Computed values

- Rb3CuI2 in Immm, +0.5% (001) biaxial strain: DFT-HSE06 longest distance from Rb to its first shell of neighbours 3.722 Å, strain normal to the (001) plane -0.399 %
- Rb2NaRhI4Br2 in C2/m, under an applied pressure of 2 GPa: DFT-r2SCAN longest distance from Rb to its first shell of neighbours 3.927 Å, change in volume -13.89 %
- RbKCaSnO4 in P2/m, -3% biaxial strain in the (001) plane: DFT-r2SCAN longest distance from Rb to its first shell of neighbours 2.862 Å, strain normal to the (001) plane 1.520 %
- ordered RbAl0.25Ga0.75Si0.5Ge0.5 in Imm2, +2.4% strain applied along the [001] axis: DFT-r2SCAN longest distance from Rb to its first shell of neighbours 4.322 Å, mean transverse strain -0.356 %
- ordered Rb0.5K1.5N2F in Cm, under an applied pressure of 10 GPa: DFT-r2SCAN longest distance from Rb to its first shell of neighbours 2.945 Å, change in volume -20.67 %
- KRbTl2O2 in Cm, -1.6% biaxial strain in the (010) plane: DFT-r2SCAN longest distance from Rb to its first shell of neighbours 2.802 Å, strain normal to the (010) plane 0.849 %
- CsRbSbF5 in Amm2, -0.8% (100) biaxial strain: DFT-r2SCAN longest distance from Rb to its first shell of neighbours 3.511 Å, strain normal to the (100) plane 0.696 %
- RbTlPdF3Br in Pm, -1% (001) biaxial strain: DFT-r2SCAN longest distance from Rb to its first shell of neighbours 2.923 Å, strain normal to the (001) plane 0.736 %
- CsK2RbAu2P2 in Pm, -2% biaxial strain in the (001) plane: DFT-HSE06 longest distance from Rb to its first shell of neighbours 4.229 Å, strain normal to the (001) plane 2.465 %
- RbK2TlBr4 in P2/m, +1.2% (001) biaxial strain: DFT-r2SCAN longest distance from Rb to its first shell of neighbours 3.422 Å, strain normal to the (001) plane -1.462 %